We ran HSE06 on S replacing F (S$_{\mathrm{F}}$) in a sheet of AcFBrI (1 of 9 replaced) (remark: doubtful) and found that its electron affinity is 5.52 eV. When Fe$_4$Pt$_3$Ni in P4/mmm is calculated with PBEsol, the lattice constant a is 2.652 Å, the lattice constant c is 14.57 Å, the density is 14.05 g/cm³, the mean distance to the nearest neighbour is 2.592 Å and the shortest distance between two atoms is 2.491 Å. We ran PBEsol on a (100) film of MgHfZn (about 8 Å thick) and found that its density of states within about 0.2 eV of the Fermi level is 0.716 states/eV per atom. We ran HSE06 on a U$_2$Ru$_2$Sn(100) slab in P4/mbm (11.2 Å slab) and found that its density of states within about 0.2 eV of the Fermi level is 0.529 states/eV per atom. When a TlPS$_3$(110) slab in Immm (5.1 Å slab) is calculated with HISS, the electron affinity is 3.20 eV. When a KTlCl$_2$(110) slab in Fm$\bar{3}$m (10.6 Å slab) is calculated with HSE06, the electron affinity is 1.60 eV. We ran HSE06 on geikielite (MgTiO$_3$) and found that its calculated widest gap near the Fermi level is 5.297 eV and its calculated gap between filled and empty levels is 5.297 eV. When MgTiO3 (R-3) is measured, the band gap is 3.7 eV (298 K). When a La$_4$YGa$_5$(101) slab in P4/mmm (14.4 Å slab) is calculated with r²SCAN, the work function is 3.28 eV. We ran HSE06 on the neutral Ru vacancy (V$_{\mathrm{Ru}}$) in Hf$_2$RuGe$_2$ in P4/mbm (30-atom simulation cell) and found that its density of states within about 0.4 eV of the Fermi level is 0.238 states/eV per atom. We ran r²SCAN on Ga replacing Zn (Ga$_{\mathrm{Zn}}$) in La$_2$FeZnC in P4/mmm (16.7% Ga doping) and found that its density of states within about 0.4 eV of the Fermi level is 0.693 states/eV per atom, its spin polarisation near the Fermi level is -12.68 %, its net spin moment of the cell is 5.223 μB and its largest spin moment on one atom is 1.675 μB. When the neutral In vacancy (V$_{\mathrm{In}}$) in La$_6$In$_2$O in Fm$\bar{3}$m (36-atom simulation cell) is calculated with r2SCAN+SOC, the density of states within about 0.4 eV of the Fermi level is 1.090 states/eV per atom. We ran PET-OMat-S (machine-learned potential) on TiMnSb in P6$_3$/mmc and found that its volume is 16.9 Å³ per atom. We ran LDA on neutral C at an interstitial site (C$_{\mathrm{i}}$) in Pd$_6$CuGa in P4/mmm (32-atom simulation cell) and found that its density of states within about 0.4 eV of the Fermi level is 0.845 states/eV per atom. When LaRhGe in P63/mmc is calculated with HSEsol, the density of states within about 0.2 eV of the Fermi level is 0.751 states/eV per atom. We ran HSE06 on the neutral Se vacancy (V$_{\mathrm{Se}}$) (7-fold site) in Cs$_2$SrSn$_2$Se$_4$ in C2/m (pure-element reservoirs, 27-atom supercell) and found that its formation energy is 2.72 eV. We ran HSE06 on a CaCuAs(11$\bar{2}$0) slab in P$\bar{6}$m2 (8.1 Å slab) (remark: doubtful: it includes the strain energy of another functional's geometry) and found that its surface energy is 0.97 J/m².